{"compound": "indium gallium oxide (amorphous, 1 In per 2 Ga)", "system": "O atom (bonded to 3 Ga; to 1 In and 2 Ga without the defect; 3.91 Å from the defect) at an O vacancy holding one H (charge -1; as H on metal; the missing O was bonded to 3 In and 1 Ga; nearest metals Ga at 1.8 Å, In at 2.2 Å, In at 2.4 Å, In at 2.7 Å and Ga at 2.8 Å)", "method": "r²SCAN", "remark": "not checked against measurements; a learned potential made the glass; metals trap two of the electrons, and in HSE06 such forms are almost never as stable as charge +1; includes a lasting rearrangement of the glass; without the cell's charged background, about 0.2 eV higher per unit of positive charge; with the core hole its sign may differ", "initial-state chemical shift of the O 1s binding energy from its mean in the defect-free film [eV]": -0.11, "O 1s binding energy shift in the initial-state approximation, relative to the same atom without the defect [eV]": -0.09}
{"compound": "amorphous In-Zn oxide (In:Zn = 1:3)", "system": "O atom (neighbours Zn at 1.88 Å (which has 4 O), Zn at 1.91 Å (3 O), Zn at 1.97 Å (4 O); 2.32 Å from the defect) at an O vacancy with one H 3.4 Å away (charge -1; as H on metal; the missing O was bonded to 4 Zn; the metals nearest to the vacant site are In at 1.8 Å, Zn at 1.9 Å, Zn at 1.9 Å, Zn at 2.7 Å and Zn at 3.1 Å)", "method": "r²SCAN", "remark": "not checked against measurements; a learned potential made the glass; it may ionize in a larger cell; metals trap two of the electrons, and in HSE06 such forms are almost never as stable as charge +1; without the cell's charged background, about 0.2 eV higher per unit of positive charge; with the core hole its sign may differ", "initial-state chemical shift of the O 1s binding energy from its mean in the defect-free film [eV]": -1.23, "O 1s binding energy shift in the initial-state approximation, relative to the same atom without the defect [eV]": -1.43}
{"compound": "gallium zinc oxide (amorphous, 5 Ga per 1 Zn)", "system": "O atom (bonded to 3 Ga; 3.02 Å from the defect) at an O vacancy with two H 2.7 and 4.2 Å away (charge +2; as one H on metal and a hydroxyl; the missing O was bonded to 3 Ga; the metals nearest to the vacant site are Ga at 2.0 Å, Ga at 2.1 Å, Ga at 2.4 Å, Ga at 2.8 Å and Ga at 3.4 Å)", "method": "r²SCAN", "remark": "not checked against measurements; a learned potential made the glass; without the cell's charged background, about 0.2 eV higher per unit of positive charge; with the core hole its sign may differ", "initial-state chemical shift of the O 1s binding energy from its mean in the defect-free film [eV]": -0.56, "O 1s binding energy shift in the initial-state approximation, relative to the same atom without the defect [eV]": 0.15}
{"compound": "amorphous phase of In-Ga-Zn-O with 2:3:1 cation stoichiometry", "system": "O atom (bonded to 1 In and 2 Ga; 2.10 Å from the defect) at interstitial H (charge +1; as a hydroxyl; nearest metals Zn at 2.3 Å, Ga at 2.6 Å, In at 2.6 Å, In at 2.7 Å and Ga at 2.9 Å)", "method": "r²SCAN", "remark": "not checked against measurements; a learned potential made the glass; without the cell's charged background, about 0.2 eV higher per unit of positive charge; with the core hole its sign may differ", "initial-state chemical shift of the O 1s binding energy from its mean in the defect-free film [eV]": 0.47, "O 1s binding energy shift in the initial-state approximation, relative to the same atom without the defect [eV]": 0.27}
{"compound": "amorphous In-Ga-Zn oxide (In:Ga:Zn = 5:1:6)", "system": "O atom (bonded to 1 In, 1 Ga and 1 Zn; 2.08 Å from the defect) at interstitial H (charge -1; as a hydroxyl; nearest metals In at 2.7 Å, Zn at 2.7 Å, Ga at 2.8 Å, Zn at 2.8 Å and Zn at 3.3 Å)", "method": "r²SCAN", "remark": "not checked against measurements; a learned potential made the glass; it may ionize in a larger cell; metals trap two of the electrons, and in HSE06 such forms are almost never as stable as charge +1; without the cell's charged background, about 0.2 eV higher per unit of positive charge; with the core hole its sign may differ", "initial-state chemical shift of the O 1s binding energy from its mean in the defect-free film [eV]": -0.07, "O 1s binding energy shift in the initial-state approximation, relative to the same atom without the defect [eV]": 0.21}
{"compound": "amorphous In2O3", "system": "O atom (bonded to 4 In; 3.91 Å from the defect) at an O vacancy holding two H (charge 0; as two H on metals; the missing O was bonded to 3 In; nearest metals In at 2.2 Å, In at 2.3 Å, In at 2.4 Å, In at 3.2 Å and In at 3.2 Å)", "method": "r²SCAN", "remark": "not checked against measurements; a learned potential made the glass; with the core hole its sign may differ", "initial-state chemical shift of the O 1s binding energy from its mean in the defect-free film [eV]": 0.22, "O 1s binding energy shift in the initial-state approximation, relative to the same atom without the defect [eV]": -0.03}
{"compound": "amorphous phase of In-Ga-Zn-O with 2:1:3 cation stoichiometry", "system": "O atom (bonded to 1 In, 1 Ga and 2 Zn; 3.83 Å from the defect) at an O vacancy holding one H (charge +1; as H on metal; the missing O was bonded to 2 In and 2 Zn; nearest metals Zn at 1.8 Å, In at 2.0 Å, In at 2.5 Å, Zn at 2.7 Å and In at 3.5 Å)", "method": "r²SCAN", "remark": "not checked against measurements; a learned potential made the glass; without the cell's charged background, about 0.2 eV higher per unit of positive charge; with the core hole its sign may differ", "initial-state chemical shift of the O 1s binding energy from its mean in the defect-free film [eV]": 0.93, "O 1s binding energy shift in the initial-state approximation, relative to the same atom without the defect [eV]": -0.01}
{"compound": "amorphous phase of In-Ga-Zn-O with 4:1:1 cation stoichiometry", "system": "O atom (bonded to 4 In; 2.35 Å from the defect) at an O vacancy (charge +2; the missing O was bonded to 4 In; nearest metals In at 2.0 Å, In at 2.3 Å, In at 2.5 Å, In at 2.6 Å and In at 3.1 Å)", "method": "r²SCAN", "remark": "not checked against measurements; a learned potential made the glass; includes a lasting rearrangement of the glass; without the cell's charged background, about 0.2 eV higher per unit of positive charge; with the core hole its sign may differ", "initial-state chemical shift of the O 1s binding energy from its mean in the defect-free film [eV]": 0.52, "O 1s binding energy shift in the initial-state approximation, relative to the same atom without the defect [eV]": 0.65}
{"compound": "gallium zinc oxide (amorphous, 2 Ga per 1 Zn)", "system": "O atom (bonded to 3 Ga and 1 Zn; 3.81 Å from the defect) at an O vacancy holding two H (charge +2; as one H on metal and a hydroxyl; the missing O was bonded to 2 Ga and 2 Zn; nearest metals Ga at 1.7 Å, Ga at 2.3 Å, Zn at 2.4 Å, Zn at 2.5 Å and Ga at 3.5 Å)", "method": "r²SCAN", "remark": "not checked against measurements; a learned potential made the glass; without the cell's charged background, about 0.2 eV higher per unit of positive charge; with the core hole its sign may differ", "initial-state chemical shift of the O 1s binding energy from its mean in the defect-free film [eV]": 0.48, "O 1s binding energy shift in the initial-state approximation, relative to the same atom without the defect [eV]": 0.21}
{"compound": "indium gallium oxide (amorphous, 1 In per 5 Ga)", "system": "O atom (bonded to 3 Ga; 2.81 Å from the defect) at interstitial H (charge -1; as H on metal; nearest metals Ga at 1.5 Å, In at 2.3 Å, Ga at 2.3 Å, Ga at 3.5 Å and Ga at 3.5 Å)", "method": "r²SCAN", "remark": "not checked against measurements; a learned potential made the glass; usually not the lowest form at this charge; includes a lasting rearrangement of the glass; without the cell's charged background, about 0.2 eV higher per unit of positive charge; with the core hole its sign may differ", "initial-state chemical shift of the O 1s binding energy from its mean in the defect-free film [eV]": 0.28, "O 1s binding energy shift in the initial-state approximation, relative to the same atom without the defect [eV]": -0.06}
{"compound": "amorphous In-Zn oxide (In:Zn = 5:1)", "system": "O atom (bonded to 3 In; 3.81 Å from the defect) at interstitial H (charge +1; as a hydroxyl; nearest metals Zn at 2.3 Å, In at 2.4 Å, In at 2.4 Å, In at 2.6 Å and In at 3.7 Å)", "method": "r²SCAN", "remark": "not checked against measurements; a learned potential made the glass; without the cell's charged background, about 0.2 eV higher per unit of positive charge; with the core hole its sign may differ", "initial-state chemical shift of the O 1s binding energy from its mean in the defect-free film [eV]": 0.05, "O 1s binding energy shift in the initial-state approximation, relative to the same atom without the defect [eV]": 0.14}
{"compound": "gallium zinc oxide (amorphous, 1 Ga per 2 Zn)", "system": "O atom (bonded to 1 Ga and 3 Zn; 3.16 Å from the defect) at an O vacancy (charge +2; the missing O was bonded to 1 Ga and 2 Zn; nearest metals Zn at 2.3 Å, Zn at 2.6 Å, Ga at 2.9 Å, Zn at 3.1 Å and Zn at 3.1 Å)", "method": "r²SCAN", "remark": "not checked against measurements; a learned potential made the glass; without the cell's charged background, about 0.2 eV higher per unit of positive charge; with the core hole its sign may differ", "initial-state chemical shift of the O 1s binding energy from its mean in the defect-free film [eV]": 0.51, "O 1s binding energy shift in the initial-state approximation, relative to the same atom without the defect [eV]": 0.07}
{"compound": "amorphous phase of In-Ga-Zn-O with 3:1:2 cation stoichiometry", "system": "O atom (bonded to 1 In and 3 Zn; 2.72 Å from the defect) at an O vacancy with one H 2.8 Å away (charge -1; as H on metal; the missing O was bonded to 1 In, 1 Ga and 2 Zn; the metals nearest to the vacant site are Ga at 1.5 Å, In at 1.8 Å, Zn at 2.7 Å, Zn at 2.9 Å and Zn at 3.0 Å)", "method": "r²SCAN", "remark": "not checked against measurements; a learned potential made the glass; it may ionize in a larger cell; metals trap two of the electrons, and in HSE06 such forms are almost never as stable as charge +1; without the cell's charged background, about 0.2 eV higher per unit of positive charge; with the core hole its sign may differ", "initial-state chemical shift of the O 1s binding energy from its mean in the defect-free film [eV]": 0.18, "O 1s binding energy shift in the initial-state approximation, relative to the same atom without the defect [eV]": 0.06}
{"compound": "amorphous In-Ga oxide (In:Ga = 3:1)", "system": "O atom (bonded to 2 In and 1 Ga; 3.52 Å from the defect) at interstitial H (charge -1; as H on metal; nearest metals Ga at 1.6 Å, In at 2.4 Å, In at 3.1 Å, In at 3.3 Å and Ga at 3.6 Å)", "method": "r²SCAN", "remark": "not checked against measurements; a learned potential made the glass; usually not the lowest form at this charge; includes a lasting rearrangement of the glass; without the cell's charged background, about 0.2 eV higher per unit of positive charge; with the core hole its sign may differ", "initial-state chemical shift of the O 1s binding energy from its mean in the defect-free film [eV]": -0.09, "O 1s binding energy shift in the initial-state approximation, relative to the same atom without the defect [eV]": -0.04}
{"compound": "gallium zinc oxide (amorphous, 1 Ga per 1 Zn)", "system": "O atom (bonded to 1 Ga and 3 Zn; 2.28 Å from the defect) at interstitial H (charge -1; as H on metal; nearest metals Ga at 1.5 Å, Zn at 2.1 Å, Ga at 2.7 Å, Zn at 2.9 Å and Ga at 3.1 Å)", "method": "r²SCAN", "remark": "not checked against measurements; a learned potential made the glass; usually not the lowest form at this charge; includes a lasting rearrangement of the glass; without the cell's charged background, about 0.2 eV higher per unit of positive charge; with the core hole its sign may differ", "initial-state chemical shift of the O 1s binding energy from its mean in the defect-free film [eV]": 0.16, "O 1s binding energy shift in the initial-state approximation, relative to the same atom without the defect [eV]": 0.06}
{"compound": "amorphous In-Ga-Zn oxide (In:Ga:Zn = 1:4:1)", "system": "O atom (bonded to 3 Ga and 1 Zn; to 2 Ga and 1 Zn without the defect; 3.40 Å from the defect) at an O vacancy holding two H (charge +2; as one H on metal and a hydroxyl; the missing O was bonded to 1 In, 1 Ga and 1 Zn; nearest metals Ga at 2.0 Å, In at 2.2 Å, Zn at 2.2 Å, Ga at 3.2 Å and Ga at 3.8 Å)", "method": "r²SCAN", "remark": "not checked against measurements; a learned potential made the glass; without the cell's charged background, about 0.2 eV higher per unit of positive charge; with the core hole its sign may differ", "initial-state chemical shift of the O 1s binding energy from its mean in the defect-free film [eV]": 0.70, "O 1s binding energy shift in the initial-state approximation, relative to the same atom without the defect [eV]": 0.52}
{"compound": "indium gallium oxide (amorphous, 2 In per 1 Ga)", "system": "O atom (bonded to 1 In and 2 Ga; 2.59 Å from the defect) at an O vacancy with one H 2.8 Å away (charge -1; as H on metal; the missing O was bonded to 2 In and 2 Ga; the metals nearest to the vacant site are In at 1.8 Å, Ga at 1.9 Å, In at 2.2 Å, Ga at 2.5 Å and Ga at 3.6 Å)", "method": "r²SCAN", "remark": "not checked against measurements; a learned potential made the glass; metals trap two of the electrons, and in HSE06 such forms are almost never as stable as charge +1; includes a lasting rearrangement of the glass; without the cell's charged background, about 0.2 eV higher per unit of positive charge; with the core hole its sign may differ", "initial-state chemical shift of the O 1s binding energy from its mean in the defect-free film [eV]": 0.07, "O 1s binding energy shift in the initial-state approximation, relative to the same atom without the defect [eV]": -0.07}
{"compound": "indium zinc oxide (amorphous, 2 In per 1 Zn)", "system": "O atom (of a hydroxyl; neighbours In at 2.21 Å (which has 6 O), In at 2.30 Å (5 O), In at 2.37 Å (6 O); H at 0.970 Å; 0.97 Å from the defect) at interstitial H (charge +1; as a hydroxyl; nearest metals In at 2.6 Å, In at 2.6 Å, In at 2.9 Å, In at 3.4 Å and In at 3.5 Å)", "method": "r²SCAN", "remark": "not checked against measurements; a learned potential made the glass; without the cell's charged background, about 0.2 eV higher per unit of positive charge; with the core hole its sign may differ", "initial-state chemical shift of the O 1s binding energy from its mean in the defect-free film [eV]": 1.05, "O 1s binding energy shift in the initial-state approximation, relative to the same atom without the defect [eV]": 1.69}
{"compound": "amorphous In-Ga-Zn oxide (In:Ga:Zn = 1:1:2)", "system": "O atom (bonded to 2 In and 1 Ga; 3.78 Å from the defect) at an O vacancy holding two H (charge 0; as two H on metals; the missing O was bonded to 2 In and 2 Zn; nearest metals Zn at 1.8 Å, In at 2.2 Å, In at 2.4 Å, Zn at 2.6 Å and Ga at 3.3 Å)", "method": "r²SCAN", "remark": "not checked against measurements; a learned potential made the glass; with the core hole its sign may differ", "initial-state chemical shift of the O 1s binding energy from its mean in the defect-free film [eV]": 0.09, "O 1s binding energy shift in the initial-state approximation, relative to the same atom without the defect [eV]": 0.08}
{"compound": "indium zinc oxide (amorphous, 1 In per 2 Zn)", "system": "O atom (bonded to 2 In and 2 Zn; 3.61 Å from the defect) at an O vacancy holding two H (charge +2; as one H on metal and a hydroxyl; the missing O was bonded to 2 In and 2 Zn; nearest metals In at 2.1 Å, Zn at 2.1 Å, Zn at 2.4 Å, In at 2.8 Å and Zn at 3.0 Å)", "method": "r²SCAN", "remark": "not checked against measurements; a learned potential made the glass; without the cell's charged background, about 0.2 eV higher per unit of positive charge; with the core hole its sign may differ", "initial-state chemical shift of the O 1s binding energy from its mean in the defect-free film [eV]": -0.07, "O 1s binding energy shift in the initial-state approximation, relative to the same atom without the defect [eV]": 0.29}
{"compound": "indium gallium oxide (amorphous, 1 In per 1 Ga)", "system": "O atom (bonded to 1 In and 2 Ga; 3.07 Å from the defect) (the lower in shift of 2 such) at interstitial H (charge -1; as H on metal; nearest metals Ga at 1.5 Å, In at 2.3 Å, Ga at 3.2 Å, In at 3.3 Å and Ga at 3.3 Å)", "method": "r²SCAN", "remark": "not checked against measurements; a learned potential made the glass; usually not the lowest form at this charge; without the cell's charged background, about 0.2 eV higher per unit of positive charge; with the core hole its sign may differ", "initial-state chemical shift of the O 1s binding energy from its mean in the defect-free film [eV]": -0.29, "O 1s binding energy shift in the initial-state approximation, relative to the same atom without the defect [eV]": 0.19}
{"compound": "amorphous InGaZnO4", "system": "O atom (bonded to 1 In and 2 Zn; 3.70 Å from the defect) at an O vacancy holding one H (charge -1; as H on metal; the missing O was bonded to 2 In, 1 Ga and 1 Zn; nearest metals In at 1.8 Å, Zn at 1.9 Å, Ga at 2.3 Å, In at 2.6 Å and Zn at 3.0 Å)", "method": "r²SCAN", "remark": "not checked against measurements; a learned potential made the glass; it may ionize in a larger cell; metals trap two of the electrons, and in HSE06 such forms are almost never as stable as charge +1; without the cell's charged background, about 0.2 eV higher per unit of positive charge; with the core hole its sign may differ", "initial-state chemical shift of the O 1s binding energy from its mean in the defect-free film [eV]": -0.61, "O 1s binding energy shift in the initial-state approximation, relative to the same atom without the defect [eV]": 0.05}
{"compound": "amorphous phase of In-Ga-Zn-O with 2:2:1 cation stoichiometry", "system": "O atom (bonded to 2 In and 1 Ga; 3.11 Å from the defect) at interstitial H (charge -1; as a hydroxyl; nearest metals In at 2.6 Å, Ga at 2.7 Å, In at 2.8 Å, Ga at 2.8 Å and In at 2.8 Å)", "method": "r²SCAN", "remark": "not checked against measurements; a learned potential made the glass; metals trap two of the electrons, and in HSE06 such forms are almost never as stable as charge +1; includes a lasting rearrangement of the glass; without the cell's charged background, about 0.2 eV higher per unit of positive charge; with the core hole its sign may differ", "initial-state chemical shift of the O 1s binding energy from its mean in the defect-free film [eV]": -0.61, "O 1s binding energy shift in the initial-state approximation, relative to the same atom without the defect [eV]": -0.33}
{"compound": "amorphous Ga2O3", "system": "O atom (bonded to 4 Ga; to 3 Ga without the defect; 2.59 Å from the defect) at an O vacancy holding two H (charge 0; as two H on metals; the missing O was bonded to 3 Ga; nearest metals Ga at 1.8 Å, Ga at 1.9 Å, Ga at 2.0 Å, Ga at 2.8 Å and Ga at 3.2 Å)", "method": "r²SCAN", "remark": "not checked against measurements; a learned potential made the glass; with the core hole its sign may differ", "initial-state chemical shift of the O 1s binding energy from its mean in the defect-free film [eV]": 0.15, "O 1s binding energy shift in the initial-state approximation, relative to the same atom without the defect [eV]": 0.29}
{"compound": "amorphous phase of In-Ga-Zn-O with 10:1:1 cation stoichiometry", "system": "O atom (bonded to 2 In and 1 Ga; 2.85 Å from the defect) at interstitial H (charge -1; as H on metal; nearest metals In at 1.8 Å, Ga at 2.3 Å, In at 2.9 Å, In at 2.9 Å and In at 3.7 Å)", "method": "r²SCAN", "remark": "not checked against measurements; a learned potential made the glass; usually not the lowest form at this charge; without the cell's charged background, about 0.2 eV higher per unit of positive charge; with the core hole its sign may differ", "initial-state chemical shift of the O 1s binding energy from its mean in the defect-free film [eV]": -0.10, "O 1s binding energy shift in the initial-state approximation, relative to the same atom without the defect [eV]": -0.02}
{"compound": "amorphous phase of In-Ga-Zn-O with 3:2:1 cation stoichiometry", "system": "O atom (bonded to 2 In and 1 Zn; 3.11 Å from the defect) at an O vacancy with two H 2.1 and 4.1 Å away (charge +2; as one H on metal and a hydroxyl; the missing O was bonded to 1 In and 2 Ga; the metals nearest to the vacant site are Ga at 2.4 Å, In at 2.5 Å, Ga at 2.6 Å, In at 3.2 Å and In at 3.3 Å)", "method": "r²SCAN", "remark": "not checked against measurements; a learned potential made the glass; without the cell's charged background, about 0.2 eV higher per unit of positive charge; with the core hole its sign may differ", "initial-state chemical shift of the O 1s binding energy from its mean in the defect-free film [eV]": -0.43, "O 1s binding energy shift in the initial-state approximation, relative to the same atom without the defect [eV]": 0.09}